Calculated properties

ScZn₅ intermetallic in C2/m was studied in r2SCAN, where its electric field gradient Vzz at Sc equals -1.77 ×10²¹ V/m², its EFG asymmetry (Sc) equals 0.44, its absolute value of the nuclear quadrupole coupling constant of scandium equals 9.43 MHz and its position of the highest-frequency peak in the scandium NQR spectrum equals 1.98 MHz.